First-principles data

LuAsO₄(310) surface (I4₁/amd) | DFT-r2SCAN | E_surf: 0.92 J/m^2
SrTiN₂(001) surface (P4/nmm) | r2SCAN+rVV10 | E_surf: 0.91 J/m^2
ZrAs₂O₇(101̄) surface (P2₁) | DFT-r2SCAN | E_surf: 0.86 J/m^2
CsIn₃Br₆(011) surface (Pnnm) | r2SCAN+rVV10 | E_surf: 0.16 J/m^2
HfTaB3 (Cmcm), (131) surface | DFT-r2SCAN | E_surf: 3.10 J/m^2
Nb₄PtZn₂(010) surface (Cmmm) | DFT-r2SCAN | E_surf: 2.26 J/m^2
Ti6GeSi (P-4), (100) surface | DFT-r2SCAN | E_surf: 1.90 J/m^2
Mg₄TiPd₅(110) surface (Cmmm) | DFT-r2SCAN | E_surf: 1.40 J/m^2
LiSiB(111) surface (F4̄3m) | DFT-r2SCAN (remark: may be polar) | E_surf: 1.88 J/m^2
RbSrAu₃(010) surface (Cmcm) | DFT-r2SCAN | E_surf: 0.09 J/m^2
Ba₂CuP₂(201) surface (C2/m) | r2SCAN+rVV10 | E_surf: 0.71 J/m^2
MgZnO2 (I41/amd), (105) surface | DFT-r2SCAN | E_surf: 1.24 J/m^2
Zr₅Pt₂In₄(210) surface (Pnma) | DFT-r2SCAN | E_surf: 1.54 J/m^2
Na₂GaAlO₄(301) surface (I4̄) | DFT-r2SCAN | E_surf: 1.47 J/m^2
Hf₃NiPt₂(111) surface (Cmcm), treated as non-magnetic | DFT-r2SCAN | E_surf: 1.79 J/m^2
Na3Ti3Mo4Si4N16 (Pm), (001) surface | DFT-r2SCAN | E_surf: 0.07 J/m^2
Zr₁₅WN₁₆(202̄1) surface (P3̄m1) | DFT-r2SCAN | E_surf: 2.07 J/m^2
BaSr₃Ga₂Nb₂O₁₂(100) surface (P4/nmm) | DFT-r2SCAN | E_surf: 1.35 J/m^2
PtSbAs(100) surface (Pnma) | DFT-r2SCAN | E_surf: 0.88 J/m^2
Al₂WO₆(011̄1) surface (P321) | DFT-r2SCAN | E_surf: 1.08 J/m^2
ZrOsIrAl (F-43m), (110) surface | DFT-r2SCAN | E_surf: 2.46 J/m^2
Na3Li4SrAg2Mg2Te8 (C2), (201) surface | DFT-r2SCAN | E_surf: 0.30 J/m^2
SrCu₉Al₄(011̄5) surface (R3c) | DFT-r2SCAN | E_surf: 1.47 J/m^2
PbLa₃Sb₄S₁₂(100) surface (P1) | r2SCAN+rVV10 | E_surf: 0.48 J/m^2
Mn₂Ti₂F₁₅(101̄) surface (C2) | r2SCAN+U+rVV10 | E_surf: 0.49 J/m^2
CsCuSc₂Se₄(110) surface (Cmcm) | r2SCAN+rVV10 | E_surf: 0.50 J/m^2
Nb₃Ni₂Si(113) surface (Cmcm), treated as non-magnetic | DFT-r2SCAN | E_surf: 2.11 J/m^2
KHgF3 (Pnma), (001) surface | DFT-r2SCAN | E_surf: 0.34 J/m^2
Cu₂O(711̄) surface (C2/m) | r2SCAN+U+rVV10 (remark: may be polar) | E_surf: 1.08 J/m^2
Fe₁₃Ir₃(102) surface (P4/mmm) | DFT-r2SCAN | E_surf: 2.66 J/m^2
Sc₄Hf₃ZrFe₁₆(022̄1) surface (R3m) | DFT-r2SCAN | E_surf: 2.33 J/m^2
ZrTaC(211) surface (F4̄3m) | DFT-r2SCAN | E_surf: 2.44 J/m^2